DFT results

TiSi₂C₃ in I-4m2, ε_biax = +3% in the (001) plane by GLLB-SC (remark: doubtful) -> electron effective mass 0.33 m_e